First-principles data

Ga2 Ge1 N4 Zn1 [I4̄2m, No. 121] | a search for surface states (r2SCAN) (remark: may differ on a face or cut of like energy) | computed extension of empty surface states into the gap from the conduction band edge: 0.06 eV | computed in-gap extent of occupied surface states above the bulk VBM: 0.19 eV | computed total in-gap energy width of surface states: 0.25 eV
Al1 Cu2 In1 S1 Se3 [P1, No. 1] | HSE06 hybrid DFT | computed band gap: 1.63 eV